First-principles data

crystal; symmetry; case; theory; remark; result
β-InSe; P63/mmc; Co substituting for Se, 25% Co; r2SCAN+rVV10; -; "mean distance between the dopant and its 3 nearest neighbours 2.307 angstrom; relative variation of the volume per atom -15.50 %"
TaSe2; -; S_Se in a sheet, 1 of 24 replaced; r2SCAN; -; mean distance between the dopant and its 3 nearest neighbours 2.439 angstrom
PtAcI; -; Br_I in a sheet, doped with 12.5% bromine; HSE06; -; mean distance between the dopant and its 3 nearest neighbours 3.227 angstrom
Cr2Ag2SiS6; C2/m; P_S (3-fold site), 1 of 18 replaced; r2SCAN; not the ground state; "mean distance between the dopant and its 3 nearest neighbours 2.400 angstrom; relative variation of the volume per atom -3.777 %"
Mo4S5Se2Te; P3m1; P_S (site 3 of 5), 1 of 15 replaced; r2SCAN+D3(BJ); doubtful: the k-mesh, or the interpolation on it, may be too coarse; mean distance between the dopant and its 3 nearest neighbours 2.432 angstrom
Ga7Te10; R32; Fe_Te (site 1 of 5), 1 of 20 replaced; PBEsol; -; "mean distance between the dopant and its 3 nearest neighbours 2.462 angstrom; relative variation of the volume per atom -7.478 %"
BiGaRbH; P3m1; Te_Bi, doped with 11.1% tellurium; r2SCAN; doubtful: the k-mesh, or the interpolation on it, may be too coarse; mean distance between the dopant and its 3 nearest neighbours 2.845 angstrom
K2Zn3O4; C2/c; F substituting for O (site 1 of 2), 1 in 16; r2SCAN; doubtful: the result may have an error that comes from the set-up or the analysis; mean distance between the dopant and its 3 nearest neighbours 2.317 angstrom
orthorhombic RuB2; -; Ga_B, doped with 12.5% gallium; r2SCAN; doubtful; mean distance between the dopant and its 3 nearest neighbours 2.114 angstrom
GaSe; P-6m2; C_Se (site 1 of 2), 1 of 16 replaced; r2SCAN+D3(BJ); doubtful; mean distance between the dopant and its 3 nearest neighbours 1.962 angstrom
Ga8Te4SeS3; Pm; Bi substituting for Te (site 4 of 4), 1 in 8; r2SCAN+D3(BJ); doubtful: the k-mesh, or the interpolation on it, may be too coarse; mean distance between the dopant and its 3 nearest neighbours 2.722 angstrom
Ag2CO3; P2_1/m; Ir_Ag, doped with 25% iridium; r2SCAN; -; "mean distance between the dopant and its 3 nearest neighbours 2.073 angstrom; relative variation of the volume per atom -5.727 %"
In2SeS; P2/m; P_S, 1 of 8 replaced; r2SCAN+D3(BJ); -; "mean distance between the dopant and its 3 nearest neighbours 2.556 angstrom; relative variation of the volume per atom -2.339 %"
BaSi2; P4332; Ga substituting for Si, 12.5% Ga; r2SCAN; doubtful; mean distance between the dopant and its 3 nearest neighbours 2.518 angstrom
Nb2SrBa3O9; P-3m1; Sc_Nb, 1 of 4 replaced; HSE06; doubtful: a label or description may not fit the structure that was computed; mean distance between the dopant and its 3 nearest neighbours 2.076 angstrom
rutile-type WO2; -; S_O, doped with 12.5% sulfur; r2SCAN; -; "mean distance between the dopant and its 3 nearest neighbours 2.291 angstrom; relative variation of the volume per atom 8.518 %"